Computed values

Cd$_6$S$_2$Se$_3$Te in Pm, no. 6, uniaxial [001] strain of -1.6% by PBEsol+D3 → hole effective mass m$_h$* harmonically averaged over directions 0.205 mₑ
titanium orthosilicate in I4$_1$/a, no. 88, uniaxial [110] strain of +4.5% by DFT (r2SCAN) (remark: doubtful) → hole effective mass m$_h$* harmonically averaged over directions 1.376 mₑ
Cs$_2$PbZn$_2$S$_4$ in C2/m, no. 12, -0.8% (001) biaxial strain by r2SCAN-L → hole effective mass m$_h$* harmonically averaged over directions 1.252 mₑ, ΔE vs. the undeformed cell 0.829 meV per atom, average in-plane stress (tensile positive) -0.510 GPa
CsLiTeBr$_4$Cl$_2$ in C2, no. 5, under 2 GPa by DFT (PBEsol) (remark: doubtful: two programs disagree under PBEsol) → hole effective mass m$_h$* harmonically averaged over directions 3.443 mₑ
MgGa$_2$HfO$_6$ in R3, no. 146 by DFT (r2SCAN) (remark: doubtful) → hole effective mass m$_h$* harmonically averaged over directions 2.274 mₑ
Sr$_2$TeSe$_2$ in I4/mmm, no. 139, under 2 GPa by rMS-RPBEl → hole effective mass m$_h$* harmonically averaged over directions 0.575 mₑ
Ag$_6$AsPS$_6$ in R3, no. 146, under 0.5 GPa by r2SCAN+D3(BJ) → hole effective mass m$_h$* harmonically averaged over directions 0.499 mₑ
Hg$_2$SnGeP$_4$ in I-4, no. 82 by TASK → hole effective mass m$_h$* harmonically averaged over directions 0.126 mₑ
YAgSe$_2$ in C2/m, no. 12, -3% (100) biaxial strain by DFT (r2SCAN) → hole effective mass m$_h$* harmonically averaged over directions 0.378 mₑ, ΔE vs. the undeformed cell 13.91 meV per atom, average in-plane stress (tensile positive) -2.899 GPa
LiSrHfNbO$_6$ in F-43m, no. 216 by WC (remark: doubtful) → hole effective mass m$_h$* harmonically averaged over directions 1.457 mₑ
InB$_2$N$_3$ in P6$_3$/m, no. 176, under 2 GPa by vdW-DF2 → hole effective mass m$_h$* harmonically averaged over directions 1.972 mₑ
C$_6$H$_{28}$N$_6$S$_6$Pb$_2$ in P-1, no. 2 by DFT (r2SCAN) (remark: doubtful: the cell isn't fully relaxed) → hole effective mass m$_h$* harmonically averaged over directions 2.418 mₑ, G$_{VRH}$ 5.89 GPa, isotropic Young's modulus in the Voigt–Reuss–Hill (VRH) scheme 15.51 GPa, Poisson's ratio (Hill) 0.317, polycrystalline P-wave velocity 3.028 km/s
Cd3Zn3SSe5 in P3m1 by WC → hole effective mass m$_h$* harmonically averaged over directions 0.224 mₑ
Bi12HfO20 in I23, +3.6% biaxial strain in the (001) plane by DFT (PBEsol) → hole effective mass m$_h$* harmonically averaged over directions 1.169 mₑ, ΔE vs. the undeformed cell 14.70 meV per atom, average in-plane stress (tensile positive) 4.001 GPa
C$_6$H$_8$N$_2$O$_2$ in P2$_1$/c, no. 14, under 2 GPa by r2SCAN+rVV10 → hole effective mass m$_h$* harmonically averaged over directions 2.148 mₑ
C$_{10}$HgMn$_2$O$_{10}$ in P-1, no. 2, under 3 GPa by rev-vdW-DF2 → hole effective mass m$_h$* harmonically averaged over directions 2.936 mₑ